DFT results

formula  symmetry  system  functional  remark  result
Zr3O (zirconium oxide)  R-3c  structure optimized with r2SCAN  r2SCAN + Boltzmann transport with a constant mean free path  this method missed its lab check; a component's sign depends on the scattering that is assumed; the bands' parts of the mean Hall coefficient nearly cancel, so unequal scattering could change even its sign; so anisotropic that a polycrystal's value can lie far from the mean  295 K ordinary Hall coeff. (low field, B along a, − for electrons, + for holes) -6.53 ×10⁻¹⁰ m³/C; weak-field ordinary Hall constant at 295 K for a c-axis field (positive if hole-like) -1.05 ×10⁻¹⁰ m³/C; directional mean of the ordinary Hall coefficient for ω_cτ ≪ 1 at 295 K (R_H < 0 for electrons) -4.70 ×10⁻¹⁰ m³/C
anti-ThCr2Si2-type La2BiO2  -  structure optimized with r2SCAN  HSE06 + Boltzmann transport with a constant relaxation time  the same calculation in r2SCAN missed its lab check on Hall coefficients for a constant mean free path; so anisotropic that a polycrystal's value can lie far from the mean; numerically unsure, as it hardly conducts in one direction  295 K ordinary Hall coeff. (low field, B along a, − for electrons, + for holes) 11.0 ×10⁻¹⁰ m³/C; weak-field ordinary Hall constant at 295 K for a c-axis field (positive if hole-like) 0.395 ×10⁻¹⁰ m³/C; directional mean of the ordinary Hall coefficient for ω_cτ ≪ 1 at 295 K (R_H < 0 for electrons) 7.46 ×10⁻¹⁰ m³/C
Ti6Si2B  P-62m  r2SCAN structure  r2SCAN + Boltzmann transport with a constant relaxation time  this method missed its lab check on Hall coefficients for a constant mean free path; so anisotropic that a polycrystal's value can lie far from the mean  295 K ordinary Hall coeff. (low field, B along a, − for electrons, + for holes) 1.81 ×10⁻¹⁰ m³/C; weak-field ordinary Hall constant at 295 K for a c-axis field (positive if hole-like) 8.87 ×10⁻¹⁰ m³/C; directional mean of the ordinary Hall coefficient for ω_cτ ≪ 1 at 295 K (R_H < 0 for electrons) 4.16 ×10⁻¹⁰ m³/C
CaNiN (calcium nickel nitride)  P42/mmc  structure optimized with r2SCAN  LAK + Boltzmann transport with a constant mean free path  the same calculation in r2SCAN missed its lab check; a component's sign depends on the scattering that is assumed; so anisotropic that a polycrystal's value can lie far from the mean; numerically unsure, as it hardly conducts in one direction  295 K ordinary Hall coeff. (low field, B along a, − for electrons, + for holes) 3.05 ×10⁻¹⁰ m³/C; weak-field ordinary Hall constant at 295 K for a c-axis field (positive if hole-like) -0.070 ×10⁻¹⁰ m³/C; directional mean of the ordinary Hall coefficient for ω_cτ ≪ 1 at 295 K (R_H < 0 for electrons) 2.01 ×10⁻¹⁰ m³/C
La2CCl  R-3m  r2SCAN structure  LAK + Boltzmann transport with a constant mean free path  the same calculation in r2SCAN missed its lab check; so anisotropic that a polycrystal's value can lie far from the mean  295 K ordinary Hall coeff. (low field, B along a, − for electrons, + for holes) -2.88 ×10⁻¹⁰ m³/C; weak-field ordinary Hall constant at 295 K for a c-axis field (positive if hole-like) -4.79 ×10⁻¹⁰ m³/C; directional mean of the ordinary Hall coefficient for ω_cτ ≪ 1 at 295 K (R_H < 0 for electrons) -3.51 ×10⁻¹⁰ m³/C
CaPtAl  Pnma  r2SCAN structure, axes b < a < c  PBEsol + Boltzmann transport with a constant relaxation time  the same calculation in r2SCAN missed its lab check on Hall coefficients for a constant mean free path; the mean Hall coefficient's sign depends on the scattering that is assumed; so anisotropic that a polycrystal's value can lie far from the mean  295 K ordinary Hall coeff. (low field, B along a, − for electrons, + for holes) 3.94 ×10⁻¹⁰ m³/C; ordinary Hall coefficient for B ∥ b and ω_cτ ≪ 1 at 295 K (R_H < 0 for electrons) 0.096 ×10⁻¹⁰ m³/C; weak-field ordinary Hall constant at 295 K for a c-axis field (positive if hole-like) 2.78 ×10⁻¹⁰ m³/C; directional mean of the ordinary Hall coefficient for ω_cτ ≪ 1 at 295 K (R_H < 0 for electrons) 2.27 ×10⁻¹⁰ m³/C
Y2ReC2  Pnma  r2SCAN structure, axes b < a < c  HSE06 + Boltzmann transport with a constant mean free path  the same calculation in r2SCAN missed its lab check; the mean Hall coefficient's sign depends on the scattering that is assumed  295 K ordinary Hall coeff. (low field, B along a, − for electrons, + for holes) -0.818 ×10⁻¹⁰ m³/C; ordinary Hall coefficient for B ∥ b and ω_cτ ≪ 1 at 295 K (R_H < 0 for electrons) 12.7 ×10⁻¹⁰ m³/C; weak-field ordinary Hall constant at 295 K for a c-axis field (positive if hole-like) -3.92 ×10⁻¹⁰ m³/C; directional mean of the ordinary Hall coefficient for ω_cτ ≪ 1 at 295 K (R_H < 0 for electrons) 2.66 ×10⁻¹⁰ m³/C
LaRh2Ge2 (lanthanum rhodium germanide)  I4/mmm  structure optimized with r2SCAN  r2SCAN+SOC + Boltzmann transport with a constant mean free path  the same calculation in r2SCAN missed its lab check; a component's sign depends on the scattering that is assumed; so anisotropic that a polycrystal's value can lie far from the mean  295 K ordinary Hall coeff. (low field, B along a, − for electrons, + for holes) 3.34 ×10⁻¹⁰ m³/C; weak-field ordinary Hall constant at 295 K for a c-axis field (positive if hole-like) -5.01 ×10⁻¹⁰ m³/C; directional mean of the ordinary Hall coefficient for ω_cτ ≪ 1 at 295 K (R_H < 0 for electrons) 0.556 ×10⁻¹⁰ m³/C
Heusler LuPd2Sn  -  structure optimized with r2SCAN  r2SCAN + Boltzmann transport with a constant mean free path  this method missed its lab check  ordinary Hall coefficient R_0 in the weak-field limit at 295 K (negative for electron-like carriers) 3.42 ×10⁻¹⁰ m³/C
LaIr3Ge2 (lanthanum iridium germanide)  P6/mmm  structure optimized with r2SCAN  r2SCAN + Boltzmann transport with a constant mean free path  this method missed its lab check; so anisotropic that a polycrystal's value can lie far from the mean  295 K ordinary Hall coeff. (low field, B along a, − for electrons, + for holes) 2.61 ×10⁻¹⁰ m³/C; weak-field ordinary Hall constant at 295 K for a c-axis field (positive if hole-like) -12.0 ×10⁻¹⁰ m³/C; directional mean of the ordinary Hall coefficient for ω_cτ ≪ 1 at 295 K (R_H < 0 for electrons) -2.25 ×10⁻¹⁰ m³/C
Li2PdIn  F-43m  r2SCAN structure  LAK + Boltzmann transport with a constant mean free path  the same calculation in r2SCAN missed its lab check; the mean Hall coefficient's sign depends on the scattering that is assumed  ordinary Hall coefficient R_0 in the weak-field limit at 295 K (negative for electron-like carriers) -0.031 ×10⁻¹⁰ m³/C
IrSn4 intermetallic  I41/acd  structure optimized with r2SCAN  r2SCAN + Boltzmann transport with a constant relaxation time  this method missed its lab check on Hall coefficients for a constant mean free path  295 K ordinary Hall coeff. (low field, B along a, − for electrons, + for holes) 7.15 ×10⁻¹⁰ m³/C; weak-field ordinary Hall constant at 295 K for a c-axis field (positive if hole-like) 7.39 ×10⁻¹⁰ m³/C; directional mean of the ordinary Hall coefficient for ω_cτ ≪ 1 at 295 K (R_H < 0 for electrons) 7.23 ×10⁻¹⁰ m³/C
ScCu4In intermetallic  F-43m  structure optimized with r2SCAN  r2SCAN + Boltzmann transport with a constant relaxation time  this method missed its lab check on Hall coefficients for a constant mean free path; the mean Hall coefficient's sign depends on the scattering that is assumed  ordinary Hall coefficient R_0 in the weak-field limit at 295 K (negative for electron-like carriers) -133 ×10⁻¹⁰ m³/C
Au2Al intermetallic  Pnma  structure optimized with r2SCAN, axes chosen so that c > a > b  r2SCAN+SOC + Boltzmann transport with a constant mean free path  the same calculation in r2SCAN missed its lab check  295 K ordinary Hall coeff. (low field, B along a, − for electrons, + for holes) 3.26 ×10⁻¹⁰ m³/C; ordinary Hall coefficient for B ∥ b and ω_cτ ≪ 1 at 295 K (R_H < 0 for electrons) 0.532 ×10⁻¹⁰ m³/C; weak-field ordinary Hall constant at 295 K for a c-axis field (positive if hole-like) 4.98 ×10⁻¹⁰ m³/C; directional mean of the ordinary Hall coefficient for ω_cτ ≪ 1 at 295 K (R_H < 0 for electrons) 2.92 ×10⁻¹⁰ m³/C
YTe2  P4/nmm  r2SCAN structure  r2SCAN+SOC + Boltzmann transport with a constant mean free path  the same calculation in r2SCAN missed its lab check; without dispersion, so weakly bound layers or chains may lie too far apart; may not be converged; so anisotropic that a polycrystal's value can lie far from the mean; numerically unsure, as it hardly conducts in one direction  295 K ordinary Hall coeff. (low field, B along a, − for electrons, + for holes) -24.8 ×10⁻¹⁰ m³/C; weak-field ordinary Hall constant at 295 K for a c-axis field (positive if hole-like) -0.068 ×10⁻¹⁰ m³/C; directional mean of the ordinary Hall coefficient for ω_cτ ≪ 1 at 295 K (R_H < 0 for electrons) -16.5 ×10⁻¹⁰ m³/C
YSn2 intermetallic  Cmcm  r2SCAN-optimized geometry with lattice parameters c < a < b  LAK + Boltzmann transport with a constant relaxation time  the same calculation in r2SCAN missed its lab check on Hall coefficients for a constant mean free path; the mean Hall coefficient's sign depends on the scattering that is assumed  295 K ordinary Hall coeff. (low field, B along a, − for electrons, + for holes) -0.957 ×10⁻¹⁰ m³/C; ordinary Hall coefficient for B ∥ b and ω_cτ ≪ 1 at 295 K (R_H < 0 for electrons) -0.673 ×10⁻¹⁰ m³/C; weak-field ordinary Hall constant at 295 K for a c-axis field (positive if hole-like) -0.255 ×10⁻¹⁰ m³/C; directional mean of the ordinary Hall coefficient for ω_cτ ≪ 1 at 295 K (R_H < 0 for electrons) -0.628 ×10⁻¹⁰ m³/C